First-principles data

We ran HSE06 (relaxed in HSE06) on the fluorine-on-oxygen substitutional defect in InGaZnO4 (amorphous, 3 K/ps cooling) (O site originally coordinated by Zn (1.97 Å) and three In (2.10, 2.27, 2.45 Å), EF at the CBM, referenced to ½F2 and ½O2) (remark: a learned potential made the glass; not checked against measurements; one site in one model) and found that its energy of formation for charge state +1 is -1.25 eV.
When the V–Kr pair (neutral atoms, isolated) (lowest state identified, atoms colliding head-on, vs. initial relative kinetic energy) is calculated with scalar-relativistic r²SCAN (remark: not checked against measurements), the minimum approach distance at an energy of 1000 eV is 0.558 Å and the minimum approach distance at an energy of 3000 eV is 0.3872 Å.
We ran CCSD(T)//ωB97X-D3(BJ) on the gas-phase dissociative electron attachment e⁻ + GeH3(NH2) → GeH2(NH2) + H⁻ (remark: not checked against measurements) and found that its thermochemical threshold Eth(0 K) is 2.76 eV.
When the gas-phase dissociation VOBr2 → VOBr + Br is calculated with PBE0-D3(BJ)//ωB97X-D3(BJ) (remark: not checked against measurements), the BDE(0 K) is 3.36 eV.
We ran r²SCAN+rVV10 on rescaled r²SCAN geometries on interstitial O in Al3Sc (space group Pm-3m) (most stable site, O next to 3 Al and 1 Sc, O taken from O2 gas) (remark: not checked against measurements) and found that its solution energy without ZPE correction is -3.15 eV and its heat of solution with the ZPE correction calculated in r2SCAN is -3.11 eV.
We ran HSE06 on the C interstitial near the SiO2/4H-SiC(1-100) interface (3.9 Å into the 4H-SiC from interface 1, bonded to 1 C + 2 Si at charge +2, bonded to 1 C + 3 Si at charge -2) (remark: one site in one model) and found that its spin-only total magnetic moment of the supercell, charge state +2 is 0.00 μ_B, its shortest bond distance from the C atom, to a neighboring C, charge state +2 is 1.255 Å and its IAO charge of the C atom, charge state +2 is -0.30 e.
When (N2)_i in amorphous In–Ga–Zn–O (In:Ga:Zn = 3:2:1) (N2 molecule with both N atoms unattached to metals, charge state 0) is calculated with r2SCAN (remark: a learned potential made the glass), the N–N bond length is 1.098 Å, the highest harmonic vibrational frequency of the defect atoms (host fixed) is 2342 1/cm and the average partial charge of that nitrogen from Bader analysis is -0.07 e.
When the gas-phase reaction Zn(OEt)2 + H2S → Zn(OEt)(SH) + EtOH is calculated with transition-state theory on ωB97M-V//PBE0-D3(BJ) (remark: not checked against measurements; the reactants first form a complex; the barrier from the reactants' complex may be much higher), the log10 of the pseudo-first-order rate coefficient (s⁻¹) at 200 °C under 100 Pa of the co-reactant is 3.7, the log10 of the pseudo-first-order rate coefficient (s⁻¹) at 300 °C under 100 Pa of the co-reactant is 3.5 and the log10 of the pseudo-first-order rate coefficient (s⁻¹) at 400 °C under 100 Pa of the co-reactant is 3.3.
When FE-phase HfO2 (Pca21) with [Al] = 12.5% of cation sites, compensating [V_O] = 3.12% of O sites and the dopants filling consecutive cation c-planes one by one (stress-free Hf28Al4O62 cell, monodomain, 1 = long axis, 3 = polarization direction with fluorite as the nonpolar reference) is calculated with r²SCAN+rVV10 (remark: not checked against measurements), the film piezoelectric modulus d33,f under substrate clamping, along c is -2.86 pm/V.
When an O atom (bonded to 1 In and 3 Zn; 2.49 Å from the defect) at interstitial H (charge -1; as H on metal; nearest metals Zn at 1.6 Å, Zn at 1.8 Å, In at 2.2 Å, Zn at 2.6 Å and Zn at 3.4 Å) in amorphous In-Zn-O with In:Zn = 1:3 is calculated with LAK on r²SCAN geometries (remark: such values missed their lab check; a learned potential made the glass; usually not the lowest form at this charge; includes a lasting rearrangement of the glass), the ¹⁷O quadrupole coupling constant (C_Q) is 2.57 MHz.
When the gas-phase reaction GaH3(thf) → GaH3 + THF (thf: tetrahydrofuran) is calculated with a collision-limit estimate on PBE0-D3(BJ) (remark: not checked against measurements), the upper-bound log10 k(p→∞) at 200 °C, with k in s⁻¹ is 9.4, the upper-bound log10 k(p→∞) at 300 °C, with k in s⁻¹ is 10.7 and the upper-bound log10 k(p→∞) at 400 °C, with k in s⁻¹ is 11.5.
When a Sn-on-In substitution neighboring a missing In atom (Sn_In–v_In) in cubic indium sesquioxide (charge -1, spin 1/2, on the In site with 6 O at a mean 2.18 Å and the In site with 6 O at a mean 2.19 Å, about C1 symmetry, nucleus: In with 6 O at 2.12 to 2.23 Å, 4.7 Å from the atom with the most spin) is calculated with DD-PBE0 on HSE06 geometries (remark: this charge is never the stable one; the sign means little, as η is near 1), the ¹¹⁵In nuclear quadrupole coupling constant is -112 MHz.